{"formula": "Pca2₁ HfO2 with 18.8% Eu on cation sites, compensated by vacancies on 4.69% of O sites", "case": "unstressed, disorder represented by a single Hf26Eu6O61 quasirandom cell", "xc": "r2SCAN+rVV10", "remark": "not checked against measurements; the polar phase is strongly distorted; a more distorted form of the stress-free polar phase is lower", "tr(ε∞)/3": 4.58}